Simulation summary

Crystal	Symmetry	System	Functional	Remark	Result
PbAlTa4	No. 97	-	vdW-DF3-opt2	-	average DOS within approximately ±0.2 eV of the Fermi level 0.784 states/eV per atom
LiAgIn2Sn2Se8	Imm2	-	r²SCAN	-	CBM effective mass 0.14 m_0
NiPtCo4	No. 25	-	HSE	-	calculated bandgap energy 0.0 eV
GaAu2PdSc4	No. 166	-	MACE-MPA-0 (machine-learned potential)	-	mean atomic volume 19 Å³/atom
post-perovskite PtCaO3	-	shear strain of +2.25% between the [100] and [010] directions	r²SCAN	-	strain energy 1.710 meV per atom; τ 2.111 GPa
arsenopyrite-type iridium pernitride	-	-0.5% [010] uniaxial strain	GGA-PBEsol	-	mean atomic volume 9 Å³/atom
AlB2 (aluminum diboride)	No. 191	-	MACE-MPA-0 (machine-learned potential)	-	mean atomic volume 8 Å³/atom
Ni2In-type dicobalt germanide	-	-	GGA-PBEsol	-	mean atomic volume 11 Å³/atom
Bi4CaSrBa2Cu4	No. 12	-	GGA-PBEsol	-	ΔEf -0.5 eV atom⁻¹
Cu3Ag5	No. 10	biaxially strained by +1.6% in the (001) plane	rMGGAC	doubtful: the run may have ended in a false, metastable or unconverged electronic or spin state	average DOS within approximately ±0.2 eV of the Fermi level 0.317 states/eV per atom
C2H8FN4O4P	No. 9	-1.5% [001] uniaxial strain, lateral dimensions fixed	r2SCAN+D3(BJ)	-	calculated bandgap energy 5.6 eV
Tl2Li2SiS6	No. 9	-	HSE	-	calculated direct gap Eg,dir 2.362 eV; direction-averaged hole mass mh (harmonic mean) 1.092 m_0